Simulation summary

the reaction CHCCHCHC* → CCHCHC* + CH* on Ru(10-11)
functional: rev-vdW-DF2
d_TS(C–C) of the breaking bond: 1.89 angstrom
transition-state imaginary-mode wavenumber with immobile slab atoms, sign dropped: 393 cm⁻¹
net Bader charge of the adsorbate at the transition state: -1.33 e
ZPE correction to the forward barrier: -0.06 eV

gas-phase dissociative ionization e⁻ + Si(OEt)4 → Si(OEt)3 + OEt⁺ (rearranged) + 2 e⁻
functional: B2GP-PLYP-D3(BJ)//ωB97X-D3(BJ)
remark: not checked against measurements
thermochemical threshold at 0 K: 11.60 eV

gas-phase EI fragmentation pathway TeOCl₂ + e⁻ → TeCl₂ + O⁺ + 2e⁻
functional: r2SCAN-D4//ωB97X-D3(BJ)
remark: not checked against measurements
thermochemical threshold at 0 K: 17.65 eV

dimerized Ge(100)-(2×1) slab with one Ge–OH and one Ge–H bond per dimer (all Ge–OH on the same side of the row), band of the O-H stretch of OH bonded to Ge (4 modes per cell), cell area 1.3 nm²
functional: rev-vdW-DF2
mean harmonic wavenumber weighted by IR intensity: 3623 cm⁻¹

gas-phase dissociative ionization e⁻ + GaMe2(OEt) → GaMe2⁺ + OEt + 2 e⁻
functional: PBE0-D3(BJ)//ωB97X-D3(BJ)
remark: not checked against measurements; a structure keeps a stray imaginary mode
thermochemical threshold at 0 K: 9.75 eV

reaction Cu(dmap)* → Cu(CH3N(CH3)CH2C(CH3)O)* + H* on Al-terminated θ-CuAl2(001), dmap: 1-dimethylamino-2-propoxide
functional: optB88-vdW//rev-vdW-DF2
remark: this method puts whole depositions too far uphill
energy of reaction with all species adsorbed separately: 0.44 eV

Ru adatom on pristine freestanding monolayer h-BN, at the site where it adsorbs
functional: r2SCAN+rVV10
remark: this method missed its lab check
out-of-plane distance from the centre plane of the sheet: 1.80 angstrom

isolated system of one neutral potassium atom and one neutral lanthanum atom, lowest-energy state found, μ > 0 for La(δ+) polarity
functional: scalar-relativistic r2SCAN
dipole moment function μ(R) at R = 0.25 Å: 1.28 D
dipole moment function μ(R) at R = 0.3 Å: 0.79 D
dipole moment function μ(R) at R = 0.35 Å: -0.52 D
dipole moment function μ(R) at R = 0.4 Å: -3.80 D
dipole moment function μ(R) at R = 0.45 Å: -1.33 D
dipole moment function μ(R) at R = 0.5 Å: -1.08 D

ligand-exchange pathway from Nb(CH₃)₃Cl₂ + Si₂H₆ to NbH(CH₃)₃Cl + SiH₃SiH₂Cl in the gas phase
functional: PBE0-D3(BJ)//ωB97X-D3(BJ)
remark: not checked against measurements
Δ_rH(298 K): 79.3 kJ/mol

amorphous phase of In-Ga-Zn-O with 3:1:2 cation stoichiometry, 12 O atoms (those within 4 Å of the defect) at an O vacancy (charge 0; the missing O was bonded to 3 In; nearest metals In at 1.3 Å, In at 1.9 Å, In at 2.6 Å, In at 3.6 Å and Zn at 3.8 Å)
functional: DFT (r2SCAN)
remark: not checked against measurements; a learned potential made the glass
average initial-state O 1s core-level binding energy shift relative to the same atoms in the defect-free structure: 0.06 eV

interfacial Si in the Rh(111)/Si₃N₄(0001) coincidence interface (beta polymorph of Si₃N₄), area per solute 1.56 nm², supercell with 25:3 surface cells, rotation angle 30°, in-plane strains in Si₃N₄ of 2% and 2%
functional: RPBE
remark: the same calculation in r2SCAN missed its lab check; an idealized interface, with no sites tried inside the Si3N4; includes a transfer of charge that parted faces wouldn't have
Rice-Wang ΔW_sep per solute, solute retained on the cleaved Si₃N₄ surface (< 0 embrittling): 2.21 eV

α-quartz SiO2 (P3221), B on Si's site next to N on O's site, charge -1, spin 1/2, about C1 symmetry, nucleus: O with 1 B at 1.47 Å and 1 Si at 1.58 Å, 2.42 Å from the atom with the most spin
functional: PBEsol on HSE06 geometries
isotropic part of the ¹⁷O hyperfine tensor: -20.3 MHz
b(¹⁷O) in A∥ = a + 2b: -8.74 MHz
nuclear quadrupole coupling constant of ¹⁷O: -5.69 MHz
N↑ − N↓ in the atom's Voronoi cell: 0.053 electrons

silicon-doped tetragonal-phase HfO₂ (P42/nmc), doping level 9.38% of cation sites, no applied stress, one SQS realization with cell contents Hf₂₉Si₃O₆₄
functional: r2SCAN+rVV10
remark: the tetragonal cell is distorted, and is tetragonal only on average
mean q_B(Si): 3.31 e
mean q_B(Hf): 2.74 e
mean q_B(O): -1.40 e

reaction OH* → H* + O* on Si-terminated tetragonal MoSi2(112) precovered with 12.1 O per nm², surface cell area 1.24 nm²
functional: rev-vdW-DF2
remark: this method missed its lab check on clean surfaces' barriers; the layer has a lower arrangement that the search missed; the barrier may be too high, as the path starts above the reactants' lowest state; the surface itself rearranges; may include a further rebuilding of the surface
transition-state destabilisation relative to the clean surface, both energies referenced to the gas (positive = less stable): 0.05 eV

rutile-structured TiO₂ with 2 aluminum substituted for titanium and 1 missing oxygen atom per 16 formula units, lowest-energy configuration found, (110) film strained 50% of the way to the RuO₂ lattice, space group Cm, ideal rutile axes with a ≤ b
functional: DFT (PBEsol)
remark: not checked against measurements; the rutile cell can't hold a distortion that may lower it; for one orientation of the dopants
a-axis lattice constant: 4.532 angstrom
cell parameter along the b axis: 4.532 angstrom
length of lattice vector c: 3.013 angstrom
V/Z: 30.94 Å³
maximum deviation of the cell angles from 90°: 1.3 deg

superlattice of alternating (111) layers of perovskite SrTiO₃ and CaTiO₃, 1 cation planes alternating with 3, P21 cell under zero external stress
functional: DFT (LDA)
remark: not checked against measurements
computed electronic band gap: 2.36 eV

H₂* → 2 H* on the Al-terminated (100) surface of RuAl
functional: optB88-vdW//rev-vdW-DF2
remark: not checked against measurements
energy of reaction with all species adsorbed separately: -0.44 eV

gas-phase reaction MoCl5 + cyclo[CH2SiH2CH2SiH2] → Mo(CH2SiH2CH2SiH2Cl)Cl4, second reactant: a molecular model of a carbosilane ring of two Si; surface modeled: a low-k organosilicate
functional: transition-state theory with Eckart tunneling on PW6B95-D3(BJ)//ωB97X-D3(BJ) (ωB97X-V for some structures)
remark: not checked against measurements
decadic logarithm of the reaction rate constant in cm³ per molecule per second at 100 °C in the high-pressure limit: -25.3
decadic logarithm of the reaction rate constant in cm³ per molecule per second at 200 °C in the high-pressure limit: -23.2
decadic logarithm of the reaction rate constant in cm³ per molecule per second at 300 °C in the high-pressure limit: -21.8
decadic logarithm of the reaction rate constant in cm³ per molecule per second at 400 °C in the high-pressure limit: -20.8

freestanding (100)-oriented Hf₀.₅Zr₀.₅O₂ thin film 6 cation layers thick, cut from the ferroelectric orthorhombic Pca2_1 phase, polar axis [001], Hf planes alternating with Zr planes, O → 2 Cl substitution at a coverage of 1 per 26 Å² on each surface
functional: r2SCAN on r2SCAN+rVV10 geometries
remark: not checked against measurements
γ_surf (mean of both faces, relative to the crystal and free HCl and H2O at 0 K): 1.11 J m⁻²
energy measured from bulk monoclinic (P21/c) and reservoirs of free HCl and H₂O at 0 K: 349.4 meV per cation
bulk energy difference ΔE, parent phase minus monoclinic (P21/c) phase: 54.6 meV per cation
reaction energy relative to the bare film per O replaced by 2 Cl, consuming HCl and releasing H₂O (negative if favorable): -0.781 eV
vacuum level of the positively polarized surface relative to the negatively polarized surface: -0.31 eV

amorphous InGaZnO4 (cooled at 270 K/ps), In atom (bonded to 5 O; 2.90 Å from the defect) at interstitial H (charge +1; as a hydroxyl; nearest metals Zn at 2.3 Å, In at 2.5 Å, Zn at 2.8 Å, In at 2.9 Å and Zn at 3.1 Å)
functional: LAK on r2SCAN geometries
remark: such values missed their lab check, which had only other elements; a learned potential made the glass
¹¹⁵In quadrupolar coupling constant C_Q: -219 MHz

an isolated pair of neutral Ne and Ga atoms, lowest electronic state found, the interaction energy over the bare nuclei's repulsion
functional: scalar-relativistic r2SCAN
remark: not checked against measurements
screening function φ(0.15 Å): 0.349
screening function φ(0.2 Å): 0.266
screening function φ(0.25 Å): 0.213
screening function φ(0.3 Å): 0.169
screening function φ(0.35 Å): 0.133
screening function φ(0.4 Å): 0.105

theta-TaN (P-6m2), C migration by the interstitial mechanism, path: the lowest for long-range travel
functional: DFT (PBEsol)
remark: a rival form or path lies close; a doubtful electronic state; not checked against measurements
migration volume (positive if pressure raises the barrier): -1.2 Å³
slope of migration energy vs. tensile biaxial strain in the (001) plane: -154 meV/%
minimum strain derivative of the migration barrier over orientations, uniaxial stress along [100] (tensile strain positive): -122 meV/%
maximum strain derivative of the migration barrier over orientations, uniaxial stress along [100] (tensile strain positive): -20 meV/%

hydroxylated monoclinic ZrO2(-111), with 4.5 bridging OH per nm², tricarbonyl(trimethylenemethane)ruthenium adsorbed on a full inhibitor layer of aniline (bound by aniline + OH* → C6H6N* + H2O; 2.3 per nm²), less one molecule per cell,, 1.33 nm² cell
functional: r2SCAN+rVV10
closest approach of the molecule's O to any surface H atom: 2.18 angstrom
closest approach of the molecule's O to any surface Zr atom: 2.52 angstrom
z(Ru, precursor) − z(top heavy atom, undisturbed layer): 0.2 angstrom
net Bader charge on the adsorbed molecule: -0.02 e

reactant complex of the gas-phase abstraction Ni(EtCp)2 + OH → Ni(cyclo[C(CHCH3)CHCHCHCH])(EtCp) + H2O, spin multiplicity 2
functional: r2SCAN-D4//ωB97X-D3(BJ)
remark: not checked against measurements
ΔH_298 with respect to the isolated reactants: -148.9 kJ/mol

gas-phase reaction GaCl2(NH2) → GaCl(NH2) + Cl
functional: PBE0-D3(BJ)
remark: not checked against measurements
bond dissociation energy at 298 K (as an enthalpy): 417.4 kJ/mol
reaction entropy at 298 K and 1 bar: 141 J/(mol K)

HCl-adsorbed a-Al₂O₃ (2.7 HCl/nm², initially bare surface), removal of one surface atom as AlCl3(g), 1.11 nm² surface cell
functional: HSE06//r2SCAN+rVV10
remark: not checked against measurements; a rebuilt layer, which a real surface needn't reach; an upper bound; one patch of a glass that a learned potential made
ΔE_removal at the most favorable site found, with any ligands drawn from the surface: 6.54 eV

isolated system of one neutral oxygen atom and one neutral chromium atom, spin treatment: unrestricted, state: lowest found
functional: scalar-relativistic MP2
remark: unlike r2SCAN's
net unpaired electron count at an internuclear distance of 0.6 Å: 0.00
net unpaired electron count at an internuclear distance of 1.2 Å: 2
net unpaired electron count at an internuclear distance of 1.3 Å: 2

cyclo[CCHCH(O)CHCH]_ad + O_ad → cyclo[CCCH(O)CHCH]_ad + OH_ad on the (321) surface of Mo
functional: RPBE//rev-vdW-DF2
energy barrier measured from the isolated adsorbed reactants: 1.46 eV

Al₂O₃ on In₃GaZn₂O₈ (both amorphous), Al atom (bonded to 4 O at 1.69 to 1.99 Å; 3.2 Å from the defect's centre; 1.2 Å into the amorphous Al2O3 from the interface) at an O vacancy with added 2 H (charge +4; 0.3 Å into the amorphous In3GaZn2O8 from the interface) in a stack
functional: r2SCAN ΔSCF on HSE06 geometries
remark: atoms' shifts narrowly missed their lab check; one small model of the interface; includes a wider rearrangement of the stack; the passivant doesn't stay bonded at the defect; a lower structure may be missing; the frozen core made Al's shifts 12% off in test molecules
Al 2p binding energy shift with respect to the same atom without the defect: 1.51 eV

β-gallium(III) oxide, Ge interstitial migration, path: the lowest for long-range travel along one line, charge +2
functional: DFT (PBEsol)
remark: not checked against measurements
migration barrier: 0.66 eV

cation–anion co-doped tetragonal Hf₀.₅Zr₀.₅O₂ (P42/nmc) with Sc on 6.25% of cation sites and F on 3.12% of anion sites, no applied stress, one SQS realization with cell contents Hf₁₅Zr₁₅Sc₂O₆₂F₂
functional: r2SCAN+rVV10
mass density ρ: 8.038 g/cm^3

the reaction Al(acac)* → Al* + acac* on Cu(111), acac: acetylacetonate
functional: harmonic transition-state theory on optB88-vdW//rev-vdW-DF2
remark: the same calculation in rev-vdW-DF2 missed its lab check on barriers
log10 of the forward rate coefficient in s⁻¹ at 200 °C: -11.5
log10 of the forward rate coefficient in s⁻¹ at 300 °C: -7.2
log10 of the forward rate coefficient in s⁻¹ at 400 °C: -4.2
log10 of the reverse rate constant in s⁻¹ at 300 °C, per site at unit coverages: 12.3